Simulation summary

With HISS, we obtain for an N vacancy near the interface of SiO2 on the polar faces of Al0.25Ga0.75N (5.8 Å into the Al0.25Ga0.75N from interface 2, the N face, (000-1), of Al0.25Ga0.75N against SiO2, at a site bonded to 2 Al + 2 Ga) (remark: one site in one model; a metastable level in HSE06; includes a wider rearrangement of the stack; the same calculation in HSE06 missed its lab check) a transition level above valence band of Al0.25Ga0.75N (+2/+1) of 1.15 eV.
Calculations on Se substituted for the threefold N of a dangling bond backed by two Si and one Ga, near the interface of Si3N4 with the polar faces of Al0.25Ga0.75N (interface 1, a-Si3N4 on the metal face of Al0.25Ga0.75N(0001), 1.4 Å into the Si3N4) with hybrid DFT (HSE06) (remark: one site in one model; one charge is only metastable; the glass itself may hold the carrier; the carrier is trapped on other atoms nearby; this method missed its lab check) yield a transition level above valence band of Al0.25Ga0.75N (+1/0) of 0.67 eV.
With hybrid DFT (HSE06), we obtain for N on O's site near the interface of Al2O3 on Al0.25Ga0.75N(0001) (1.7 Å into the amorphous Al2O3 from interface 2, the N face, (000-1), of Al0.25Ga0.75N against Al2O3, at a site bonded to 3 Al) (remark: one site in one model; a metastable level; includes a wider rearrangement of the stack; not converged with the cell's size; this method missed its lab check) a transition level above valence band of Al0.25Ga0.75N (+2/+1) of 1.15 eV, a transition level below conduction band of Al0.25Ga0.75N (+2/+1) of 2.57 eV, a transition level above valence band of amorphous Al2O3 (+2/+1) of 2.04 eV and a transition level below conduction band of amorphous Al2O3 (+2/+1) of 3.40 eV.